[optB86b-vdW] NiO2F (space group C2221, orthorhombic): density of states N(E) averaged over approximately E_F ± 0.2 eV = 0.560 states/eV per atom
[SCAN+rVV10] NiLaAs2 (space group P4/nmm, tetragonal), +1% biaxial strain parallel to (001): density of states N(E) averaged over approximately E_F ± 0.2 eV = 0.694 states/eV per atom
[DFT (PBEsol)] Mo2La2C3 (space group C2/m, monoclinic), -1.5% biaxial strain parallel to (100) (remark: doubtful: the average over energy may be far from the value at the Fermi level itself, and can even change the other way): density of states N(E) averaged over approximately E_F ± 0.2 eV = 0.430 states/eV per atom
[r2SCAN meta-GGA] GaNiRu2Y4 (space group R-3m, rhombohedral), keeping the Sc4Ru2NiGa lattice: density of states N(E) averaged over approximately E_F ± 0.2 eV = 0.526 states/eV per atom
[DFT (PBEsol)] Al5Ir2Nb (space group I4/mmm, tetragonal): density of states N(E) averaged over approximately E_F ± 0.2 eV = 0.136 states/eV per atom, modulus of rigidity (Hill average) = 104.2 GPa, aggregate Young's modulus Y (VRH) = 258.4 GPa, c11 = 305.6 GPa, c12 = 111.0 GPa, c13 = 103.2 GPa
[HSE06 hybrid DFT] Ir2MoIn (space group P4/mmm, tetragonal): density of states N(E) averaged over approximately E_F ± 0.2 eV = 0.380 states/eV per atom, average band velocity magnitude at E_F = 7.861 10⁵ m/s
[SCAN] Cu4Ag3Pt (space group Pmm2, orthorhombic): density of states N(E) averaged over approximately E_F ± 0.2 eV = 0.237 states/eV per atom
[DFT (PBEsol)] IrCuAl2 (space group Cmme), -2.4% uniaxial strain along [010], other dimensions held: density of states N(E) averaged over approximately E_F ± 0.2 eV = 0.086 states/eV per atom, strain energy E_s = 8.771 meV per atom, σ (uniaxial, tension positive) = -9.055 GPa
[TASK] NpRh2Ge2 (space group I4/mmm): density of states N(E) averaged over approximately E_F ± 0.2 eV = 0.876 states/eV per atom, spin polarization near E_F = 59.18 %, largest atomic spin magnetic moment = 4.084 μ_B
[HSE06 hybrid DFT] Nb3TiN3 (space group Immm): density of states N(E) averaged over approximately E_F ± 0.2 eV = 0.347 states/eV per atom
[DFT-LDA] Pt2Nb3TaSi4 (space group Cm, monoclinic): density of states N(E) averaged over approximately E_F ± 0.2 eV = 0.348 states/eV per atom
[v2-sregTM] CoV5 (space group Cmmm, orthorhombic): density of states N(E) averaged over approximately E_F ± 0.2 eV = 0.945 states/eV per atom
[rev-vdW-DF2] PbPdI6 (space group R-3m, rhombohedral): density of states N(E) averaged over approximately E_F ± 0.2 eV = 0.414 states/eV per atom
[DFT (PBEsol)] Mo2V3 (space group R-3m, rhombohedral), uniaxially strained by +3% along [11-20], zero transverse strain: density of states N(E) averaged over approximately E_F ± 0.2 eV = 0.956 states/eV per atom, strain energy E_s = 11.44 meV per atom, σ (uniaxial, tension positive) = 8.350 GPa
[vdW-DF-cx] TiLa2CaP4 (space group P2/m, monoclinic), keeping the CaY2TiP4 lattice: density of states N(E) averaged over approximately E_F ± 0.2 eV = 0.228 states/eV per atom
[optB88-vdW] Mg4IrNiIn2 (space group P-6m2), on the lattice of Mg4IrPtIn2: density of states N(E) averaged over approximately E_F ± 0.2 eV = 0.559 states/eV per atom